Simulation summary

According to PBEsol, NbIrPb (F-43m) has a bulk modulus of 175 GPa.

According to PBEsol, Zr3SiAs (Cmcm) has a bulk modulus of 123 GPa.

At the PET-OMat-S (machine-learned potential) level, SnZnS2 (P-3m1, no. 164) shows a bulk modulus of 64 GPa.

At the PBEsol level, CaPt3B (P4mm, no. 99) shows a bulk modulus of 178 GPa.